Crystal & Symmetry & Case & Theory & Distance from Fe to its nearest atom (at the core, charge -1) [Å] & Löwdin charge of Fe (at the core, charge -1) [e] & Hirshfeld moment of Fe (at the core, charge -1) [μB] & Distance of its best site from the core's centre (charge -1) [Å] & Excess Voronoi volume of its best site in the clean core (charge -1) [%] \\
\hline
Ge & Fd-3m & substitutional Fe on the Ge site at a perfect screw dislocation, Burgers vector 1/2⟨110⟩, line along ⟨110⟩, core structure: glide set, reconstructed with a double period, one defect per 16.1 Å of line & DFT-r2SCAN & 2.40 & 0.80 & 2.79 & 2.9 & 5.4 \\